* reaction Ru(cymene)(chd)* → Ru(cyclo[C(C(CH3)2)CHCHC(CH3)CHCH])(chd)* + H* on Ru(0001) precovered with 5.0 H per nm², 1.59 nm² cell, chd: 1,3-cyclohexadiene, cymene: p-cymene: rev-vdW-DF2 (remark: the search may have missed a lower arrangement of the layer) C-H distance in the transition state (breaking bond) 1.48 Å, magnitude of the transition state's imaginary frequency (rigid slab) 830 cm-1, net Bader charge on the adsorbate in the transition state -0.20 e, zero-point correction to the forward barrier -0.13 eV